Ti<sub>3</sub>NiRh<sub>2</sub>Ga<sub>3</sub> [P-62m, #189] / DFT (r2SCAN) / magnitude of the Ni quadrupole coupling constant 6.91 MHz / highest pure quadrupole resonance frequency of nickel 3.46 MHz / principal component of the electric field gradient at the rhodium site 11.5 ×10²¹ V/m² / rhodium electric field gradient (EFG) asymmetry parameter 0.00 / principal component of the electric field gradient at the gallium site 5.55 ×10²¹ V/m² / gallium electric field gradient (EFG) asymmetry parameter 0.34
Ru<sub>4</sub>Al<sub>3</sub>Si [R-3m, #166] / DFT (r2SCAN) / per-atom electron population of the occupied Ru(4d) states 7.6 / band center ε_4d − E<sub>F</sub> of occupied Ru states -2.33 eV / per-atom electron population of the occupied Al(3p) states 2.0 / band center ε_3p − E<sub>F</sub> of occupied Al states -3.94 eV / per-atom electron population of the occupied Si(3p) states 2.6 / band center ε_3p − E<sub>F</sub> of occupied Si states -4.45 eV